DFT results

initially bare MgO(100) after substitution of 0.7 O/nm² by S, 1.41 nm² slab cell by r2SCAN+rVV10 (remark: from a provisional projection) -> average S–Mg ICOHP of added S bonded to 4 Mg -1.58 eV, mean ICOBI per S–Mg bond, added S with 4 Mg neighbors 0.22
cubic Ni (No. 225), free-standing 0.87 nm diameter [110] nanowire, 14 atoms per period by PBEsol (remark: not checked against measurements) -> E − E_bulk per atom at 0 K 0.794 eV/atom, energy relative to bulk, normalised to the nominal surface area (T = 0 K) 2.66 J m-2
Si(100)-(2×1), with one Br on each dimer atom, one impact of a neutral 50 eV Ar atom, incident at 30° from the normal, on a line that passes 1.79 Å from Br 2.1 Å above the top and 1.40 Å from Si at the top, slab at 0 K, depths below the host's highest atom, negative above it by r2SCAN molecular dynamics (remark: one trajectory, not a mean) -> ΔE_pot(t = 460.1 fs) 17.30 eV
clean hexagonal La₂O₃(0001), Si atom (in SiH3; bonded to 3 H, and to O of the surface) of reacted Si2H6 (split into SiH3 (on O) and SiH3 (on La)), adsorbed at an areal density of 0.83/nm² by r2SCAN ΔSCF on r2SCAN+rVV10 geometries (remark: not checked against measurements; other products may be lower) -> Si 2p3/2 chemical shift in the initial-state approximation, referenced to silicon bonded to 3 H and one Si in the free Si₂H₆ molecule 0.21 eV
(In, La)-codoped w-AlN with In on 12.5% and La on 12.5% of cation sites, σ = 0, Al₃₆In₆La₆N₄₈ SQS (one configuration), homogeneous P reversal, wurtzite → h-BN-like → inverted wurtzite by r2SCAN+rVV10 -> average anion displacement relative to the cations 1.220 Å, effective charge per anion over the polarisation reversal path -2.97 e
α-cristobalite SiO₂ (101) with silanol number αOH = 4.9 nm⁻² (single silanols), N atom (in C4H11N2Sb; bonded to 2 C and Sb; accepting an H bond from O) of the adsorbed product of the step O-Sb(NMe2)2* + H → O-Sb(NMe2)(NMeCH2)* + H2 (earlier: Sb(NMe2)3 binds at O-H and loses NMe2 as HNMe2), adsorbed at an areal density of 0.61/nm² by r2SCAN ΔSCF on r2SCAN+rVV10 geometries (remark: not checked against measurements; the product may have lower forms; less sure, as electrons probably drifted into a level that the hole pulls down) -> core-level N 1s binding-energy shift (relative to N bonded to 2 C and Sb in gaseous Sb(NMe2)3) 0.78 eV, final-state (screening) part of the N 1s shift (relative to N bonded to 2 C and Sb in gaseous Sb(NMe2)3) -0.62 eV
beta-Ga₂O₃, Ga-site Cd, charge 0, spin 1/2, on the Ga site with 6 O at a mean 2.00 Å, about C1 symmetry, nucleus: O with 3 Ga at 1.85 to 2.05 Å and 1 Cd at 2.21 Å, 3.07 Å from the atom with the most spin by r2SCAN on HSE06 geometries -> eQV_zz/h at the ¹⁷O nucleus -2.66 MHz, spin-up minus spin-down electron count in the atom's Voronoi cell 0.049 electrons
HfO2 (Pca21), Y on Hf's site next to Y on Hf's site, charge -1, spin 1/2, about C1 symmetry, nucleus: Hf with 7 O at 2.05 to 2.21 Å, 2.15 Å from the atom with the most spin by HSE06 (remark: this charge is never the stable one; the electron may be partly the host's own; the isotropic part lacks core polarization) -> isotropic hyperfine coupling constant of ¹⁷⁷Hf -20.8 MHz, ¹⁷⁷Hf dipolar HFC A_dip (A∥ = A_iso + 2A_dip) 0.68 MHz